Computed values

At the r²SCAN level, an O atom (bonded to 2 In and 2 Zn at 1.95 to 2.28 Å) in low-density non-crystalline InGaZnO4 (mass density 5.53 g/cm³) (pristine structure from quench run 8) (remark: such values missed their lab check; a learned potential made the glass) shows a ¹⁷O quadrupolar coupling constant C_Q of 2.93 MHz and an asymmetry ηQ of the quadrupole coupling tensor of 0.54.